Q: What does DFT-r2SCAN give for Na3Fe5O8 in P1?
A: The magnetization M is 0.19 Bohr magnetons per atom.

Q: What does DFT-r2SCAN give for Cs2PtO2 in Immm (no spin)?
A: The G is 26 GPa and the Young's modulus is 69 GPa.